formula	symmetry	method	remark	cell volume per atom [Å³/atom]
CoNi3Si4	Pm	GFN1-xTB (tight binding)	doubtful: it relaxed to a cell whose proportions differ from the given one's by over 8%	13.3